1. ordered CdS$_{0.375}$Te$_{0.625}$ (space group P3m1, no. 156), +1% uniaxial strain along [0001]: PET-OMat-S (machine-learned potential) volume per atom 32.5 Å³/atom